DFT results

CaPb2Br2Cl4 [Cm]
functional: vdW-DF-C09
Debye temperature derived from elastic moduli: 152.6 K

TaRuGe [P-6m2]
functional: DFT (PBEsol)
Debye temperature derived from elastic moduli: 363.8 K